an isolated pair of neutral Nb and Ir atoms, lowest electronic state found, relative to the separate atoms by scalar-relativistic PBE0 (remark: not checked against measurements; lacks spin-orbit coupling, which matters here) → two-body interaction energy at 1.8 Å separation -2.547 eV, two-body interaction energy at 2 Å separation -4.503 eV
O-adsorbed Ge(100) (θ = 6.3 O/nm², clean starting surface: p(2×2), buckled dimers), lateral cell area of 1.28 nm² by r²SCAN+rVV10 (remark: a rebuilt layer, which a real surface needn't reach) → initial mean Bader charge on lifted surface Ge with 2 bonds to added O 0.07 e, mean Bader charge after the modification, lifted surface Ge bonded to 2 O of the added atoms 1.32 e